Cu2Zn(SO3)2·2H2O (P21/c) by r²SCAN => computed least direct gap 4.16 eV
Rb2TeF6 (I4/m) by r²SCAN => computed least direct gap 4.66 eV, computed band gap with spin-orbit coupling 4.32 eV
RbKTe (Pnma) by r2SCAN+rVV10 => computed least direct gap 2.46 eV, computed band gap with spin-orbit coupling 2.29 eV
Pb2PoI2 (R-3m) by r2SCAN+rVV10 => computed least direct gap 1.52 eV, computed band gap with spin-orbit coupling 0.43 eV
La2ScRhO6 (P21/c) by r²SCAN => computed least direct gap 2.19 eV
Tl2TeO2F4 (C2/m) by r2SCAN+rVV10 => computed least direct gap 3.56 eV, computed band gap with spin-orbit coupling 3.12 eV
scheelite-type strontium molybdate by HSE06 => computed least direct gap 5.25 eV, computed band gap with spin-orbit coupling 5.25 eV
KNaPtP2 (Cmcm) by HSE06 => computed least direct gap 1.08 eV, computed band gap with spin-orbit coupling 0.74 eV, computed least direct gap with spin-orbit coupling 1.04 eV